First-principles data

[r2SCAN+rVV10] PbSe(100) with a tetragonal GeO2(100) overlayer: work of separation W_sep = 0.45 J/m², shortest film–substrate distance = 2.75 Å, interface dipole = 1.05 eV
[r2SCAN+rVV10] Ag2BaSnS4(001) with an IrO2(110) overlayer (remark: this method failed a lab check: work of separation): work of separation W_sep = 1.38 J/m²
[r2SCAN+rVV10] hexagonal BN(0001) with a TiGe2(010) overlayer (remark: this method failed a lab check: work of separation): work of separation W_sep = 0.32 J/m²
[r2SCAN+rVV10] Zr(0001) on rock salt-structured SrO(001) (remark: this method failed a lab check: a work of adhesion's change between two substrates): work of separation W_sep = 1.33 J/m², interfacial work of adhesion (bounded above by 2γ of the metal) = 1.33 J/m², wetting angle = 109 degrees